* ZnPtTeO6 (P-31c): DFT (r2SCAN) energy above hull 9 meV/atom, cohesive energy 3.99 eV/atom, density 7.91 g/cm³, formation energy with spin-orbit coupling -1.049 eV/atom